A neutral As-on-P antisite (As_{P}) (site 1 of 4) in ordered Ga0.8Al0.2P0.8As0.2 (space group Cm, #8) (30-atom cell, from the pure elements) was studied in PBEsol+D3(BJ) (remark: doubtful: it includes the strain energy of another functional's geometry), where its formation energy equals 0.19 eV. Within PBE, intermetallic Au6Cu (space group R-3m, #166) is found to have a density of states within about 0.4 eV of the Fermi level of 0.293 states/eV per atom. the (110) ordered RbCl0.5Br0.5 surface (space group P4/mmm, #123) (5.8 Å film) was studied in PBE, where its electron affinity equals 1.54 eV. the (10-10) intermetallic NiZnSn2 surface (space group P-3m1, #164) (14.4 Å film) was studied in LDA, where its work function equals 4.54 eV.